DFT results

the reaction NH3* → NH2* + H* on Mo(110) precovered with 7.1 NH per nm² (1.12 nm² cell) was studied in RPBE//rev-vdW-DF2 (remark: the layer has a lower arrangement that the search missed; counts from the reactant's rearranged layer; the search may have missed a lower arrangement of the layer), where its reverse activation barrier from the separately adsorbed products equals 1.42 eV and its change in transition-state energy from the clean surface, with both energies relative to the gas equals 0.31 eV.

Within optB88-vdW//rev-vdW-DF2, H2* → 2 H* on PF3-precovered Rh(111) (3.0 PF3/nm²) (in-plane cell area 1.01 nm²) (remark: the same calculation in rev-vdW-DF2 missed its lab check on clean surfaces' barriers) is found to have a reverse activation barrier from the separately adsorbed products of 0.52 eV, a TS energy vs. gas-phase reactant of -0.37 eV and a change in transition-state energy from the clean surface, with both energies relative to the gas of -0.02 eV.

the reaction H2* → 2 H* on Ru(0001) precovered with 1.3 cymene per nm² (1.59 nm² cell, cymene: p-cymene) was studied in RPBE//rev-vdW-DF2 (remark: the top lies below the separated reactants or products), where its reverse activation barrier from the separately adsorbed products equals 0.73 eV and its TS energy vs. gas-phase reactant equals -0.21 eV.

the decomposition of adsorbed IrF to Ir and F adatoms on Ir(211) precovered with 16.4 × 10¹⁴ B atoms/cm² (in-plane cell area 1.09 nm²) was studied in r²SCAN+rVV10//rev-vdW-DF2 (remark: the same calculation in rev-vdW-DF2 missed its lab check on clean surfaces' barriers; the surface itself rearranges; an adsorbed state may be short-lived; the saddle has no imaginary mode on a rigid slab), where its reverse activation barrier from the separately adsorbed products equals 1.91 eV.